Computed values

Crystal; System; Method; Remark; Result
gas-phase reaction H2O + cyclo[OSiH2OSiH2OSiH2OSiH2] → HOSiH2OSiH2OSiH2OSiH2OH; "second reactant: a molecular model of a siloxane ring of four Si; surface modeled: silica"; ωB97M-V//ωB97X-D3(BJ); not checked against measurements; "molar reaction enthalpy ΔrH at T = 298 K -6.0 kJ/mol; ΔrG(100 °C, 1 bar) 42.0 kJ/mol; ΔrG(200 °C, 1 bar) 55.1 kJ/mol; ΔrG(300 °C, 1 bar) 67.9 kJ/mol; ΔrG(400 °C, 1 bar) 80.6 kJ/mol"
gas-phase reaction AlH2(acac) → AlH2 + acac; acac: acetylacetonate; ωB97M(2)//PBE0-D3(BJ); not checked against measurements; enthalpy change for the reaction at 298 K 574.8 kJ/mol